Simulation summary

formula  symmetry  theory  result
Cu3Fe(PO4)4  Pm  r2SCAN+U  PDOS(EF) of copper 3d orbitals per eV per atom of Cu 0.11; PDOS(EF) of iron 3d orbitals per eV per atom of Fe 0.063; PDOS(EF) of phosphorus 3p orbitals per eV per atom of P 0.003; PDOS(EF) of oxygen 2p orbitals per eV per atom of O 0.19
Sc2ZrSnC  P4/mmm  r2SCAN  ρ × λ (worst axis) 18.0 ×10⁻¹⁶ Ω m²
MoO6Sc2  P4_2/mnm  r2SCAN  electron density-of-states effective mass 5.0 m0; effective density of states at the conduction band edge at room temperature 2.8e+20 cm⁻³; energy difference between the first and second conduction bands 0.03 eV; hole effective mass 2.2 m0; density of states effective mass of holes 2.2 m0; effective DOS Nv (T = 300 K) 8.1e+19 cm⁻³
C6H14N4O6Zn  P-1  r2SCAN+rVV10  first-neighbor distance r(N–H) 1.01 Å; first-neighbor distance r(C–H) 1.09 Å; first-neighbor distance r(C–O) 1.24 Å; first-neighbor distance r(Zn–O) 1.96 Å
Br6NiPu  C2/m  r2SCAN+U+rVV10 shifted to the HSE06 gap  long-wavelength index of refraction 2.17; electronic contribution to the dielectric constant 4.73; refractive index at 589 nm 2.45; zero-frequency electronic birefringence Δn(0) 0.224; birefringence at a wavelength of 589 nm 0.497; direct optical absorption onset E_onset at 1 μm⁻¹ 1.90 eV
Ga5Pt3Si  C2/c  r2SCAN  plasma frequency 6.22 eV; root-mean-square Fermi velocity 8.58 ×10⁵ m/s; resistivity–mean free path product (ρλ) 11.7 ×10⁻¹⁶ Ω m²; smallest intraband plasma frequency 6.02 eV; ωp,max 6.32 eV; product of bulk resistivity and mean free path (ρ0λ) along the optimal axis 11.0 ×10⁻¹⁶ Ω m²
Sr3La2N4  C2/m  r2SCAN  first-neighbor distance r(La–N) 2.38 Å; first-neighbor distance r(Sr–N) 2.61 Å
F8GeSn2  C2/m  r2SCAN+rVV10  hole effective mass along b 2.1 m0; hole effective mass mh* at 27° from the (001) normal 2.6 m0; mh* at 2° from [10−1] 8.2 m0